Calculated properties

Nb2Mn5AlB2 (P4/mbm) | r2SCAN meta-GGA | average Bader volume per Nb atom 13.6 Å3 | average Bader volume per Mn atom 12.3 Å3 | average Bader volume per Al atom 10.1 Å3 | average Bader volume per B atom 9.6 Å3
Sr2Pd (Pnma) | r2SCAN meta-GGA | average Bader volume per Sr atom 24.3 Å3 | average Bader volume per Pd atom 49.6 Å3
TlMnInBr6 (P-31c) | r²SCAN+U+rVV10 | average Bader volume per Tl atom 32.7 Å3 | average Bader volume per Mn atom 12.3 Å3 | average Bader volume per In atom 15.2 Å3 | average Bader volume per Br atom 38.1 Å3
Y3Mg3Ir2Pt (P-62m) | r2SCAN meta-GGA | average Bader volume per Y atom 15.9 Å3 | average Bader volume per Mg atom 6.8 Å3 | average Bader volume per Ir atom 38.1 Å3 | average Bader volume per Pt atom 41.6 Å3
Hg2PaBr5 (I4/mmm) | r²SCAN+rVV10 | average Bader volume per Hg atom 37.3 Å3 | average Bader volume per Pa atom 19.7 Å3 | average Bader volume per Br atom 38.6 Å3
V5Sb (Cmmm) | r2SCAN meta-GGA | average Bader volume per V atom 13.0 Å3 | average Bader volume per Sb atom 22.1 Å3
HgGeSe (P3m1) | r²SCAN+rVV10 | average Bader volume per Hg atom 33.3 Å3 | average Bader volume per Ge atom 20.4 Å3 | average Bader volume per Se atom 28.3 Å3
Zr3AuZn2 (P4/mmm) | r2SCAN meta-GGA | average Bader volume per Zr atom 16.3 Å3 | average Bader volume per Au atom 24.9 Å3 | average Bader volume per Zn atom 19.7 Å3
Mg2NbNi3Sb3 (Cc) | r2SCAN meta-GGA | average Bader volume per Mg atom 5.9 Å3 | average Bader volume per Nb atom 15.4 Å3 | average Bader volume per Ni atom 16.9 Å3 | average Bader volume per Sb atom 28.1 Å3
Pd7AgSb2 (I4/mmm) | r2SCAN meta-GGA | average Bader volume per Pd atom 17.8 Å3 | average Bader volume per Ag atom 15.5 Å3 | average Bader volume per Sb atom 18.6 Å3
Ba3Al3P5 (R-3c) | r²SCAN+rVV10 | average Bader volume per Ba atom 28.5 Å3 | average Bader volume per Al atom 6.4 Å3 | average Bader volume per P atom 38.2 Å3
Mg3Rh2Ga2 (R-3m) | r2SCAN meta-GGA | average Bader volume per Mg atom 6.2 Å3 | average Bader volume per Rh atom 29.1 Å3 | average Bader volume per Ga atom 18.8 Å3
MnSn3Br6Cl2 (C2/m) | r²SCAN+U+rVV10 | average Bader volume per Mn atom 12.5 Å3 | average Bader volume per Sn atom 23.2 Å3 | average Bader volume per Br atom 37.3 Å3 | average Bader volume per Cl atom 33.5 Å3
Sc2Zn3Ga (Fmmm) | r2SCAN meta-GGA | average Bader volume per Sc atom 11.9 Å3 | average Bader volume per Zn atom 19.1 Å3 | average Bader volume per Ga atom 21.8 Å3
VCrRu (Amm2) | r2SCAN meta-GGA | average Bader volume per V atom 10.0 Å3 | average Bader volume per Cr atom 11.7 Å3 | average Bader volume per Ru atom 17.9 Å3
ZrTiAu6 (C2/m) | r2SCAN meta-GGA | average Bader volume per Zr atom 12.9 Å3 | average Bader volume per Ti atom 10.4 Å3 | average Bader volume per Au atom 19.7 Å3
Y2RhPt3Ga4 (P-4m2) | r2SCAN meta-GGA | average Bader volume per Y atom 15.6 Å3 | average Bader volume per Rh atom 19.7 Å3 | average Bader volume per Pt atom 25.0 Å3 | average Bader volume per Ga atom 13.9 Å3
PdCuSn2 (P21/m) | r2SCAN meta-GGA | average Bader volume per Pd atom 19.1 Å3 | average Bader volume per Cu atom 14.3 Å3 | average Bader volume per Sn atom 20.6 Å3
CuPO3 (R-3) | r2SCAN meta-GGA | average Bader volume per Cu atom 16.4 Å3 | average Bader volume per P atom 2.9 Å3 | average Bader volume per O atom 16.5 Å3
SrCuAgAs2 (P4/nmm) | r2SCAN meta-GGA | average Bader volume per Sr atom 18.9 Å3 | average Bader volume per Cu atom 14.8 Å3 | average Bader volume per Ag atom 20.9 Å3 | average Bader volume per As atom 24.0 Å3
K2IrAgH6 (P-3m1) | r2SCAN meta-GGA | average Bader volume per K atom 22.6 Å3 | average Bader volume per Ir atom 18.7 Å3 | average Bader volume per Ag atom 26.9 Å3 | average Bader volume per H atom 9.9 Å3
Mg14GaAl (Amm2) | r2SCAN meta-GGA | average Bader volume per Mg atom 14.1 Å3 | average Bader volume per Ga atom 46.6 Å3 | average Bader volume per Al atom 49.7 Å3
cubic perovskite LaCuO3 | r2SCAN meta-GGA | average Bader volume per La atom 17.2 Å3 | average Bader volume per Cu atom 6.8 Å3 | average Bader volume per O atom 10.9 Å3
CsCuC2 (P42/mmc) | r2SCAN meta-GGA | average Bader volume per Cs atom 42.7 Å3 | average Bader volume per Cu atom 29.8 Å3 | average Bader volume per C atom 19.1 Å3
Cd2Fe(PO4)2 (P-1) | r²SCAN+U | average Bader volume per Cd atom 15.5 Å3 | average Bader volume per Fe atom 12.9 Å3 | average Bader volume per P atom 2.8 Å3 | average Bader volume per O atom 14.9 Å3
Sc5Mg2RhPt2 (P4/mbm) | r2SCAN meta-GGA | average Bader volume per Sc atom 13.2 Å3 | average Bader volume per Mg atom 15.8 Å3 | average Bader volume per Rh atom 33.9 Å3 | average Bader volume per Pt atom 37.5 Å3
Ca2PdCu3Ga4 (P-4m2) | r2SCAN meta-GGA | average Bader volume per Ca atom 13.8 Å3 | average Bader volume per Pd atom 21.8 Å3 | average Bader volume per Cu atom 17.8 Å3 | average Bader volume per Ga atom 18.6 Å3
LiAgSnCl6 (P-31c) | r2SCAN meta-GGA | average Bader volume per Li atom 3.6 Å3 | average Bader volume per Ag atom 19.9 Å3 | average Bader volume per Sn atom 12.6 Å3 | average Bader volume per Cl atom 29.2 Å3
NaIn(BF4)2 (P-3) | r2SCAN meta-GGA | average Bader volume per Na atom 8.2 Å3 | average Bader volume per In atom 28.8 Å3 | average Bader volume per B atom 1.0 Å3 | average Bader volume per F atom 16.3 Å3
Ba4AcIr3O12 (C2/m) | r2SCAN meta-GGA | average Bader volume per Ba atom 23.9 Å3 | average Bader volume per Ac atom 20.9 Å3 | average Bader volume per Ir atom 11.5 Å3 | average Bader volume per O atom 13.6 Å3
Rb2U3O8(SeO3)2 (P-1) | r2SCAN meta-GGA | average Bader volume per Rb atom 27.1 Å3 | average Bader volume per U atom 14.4 Å3 | average Bader volume per Se atom 18.5 Å3 | average Bader volume per O atom 16.6 Å3
Sc2Pd8Au (C2/m) | r2SCAN meta-GGA | average Bader volume per Sc atom 9.9 Å3 | average Bader volume per Pd atom 17.2 Å3 | average Bader volume per Au atom 18.1 Å3